DFT results

compound  symmetry  system  method  softest optical mode frequency at q = 0 (negative if unstable) [cm⁻¹]
MgYZn2Pb  I-4m2  -  HSE06  67.31
CoVGe  P6₃/mmc  -1.6% biaxial strain in the (0001) plane  PBEsol  -35.38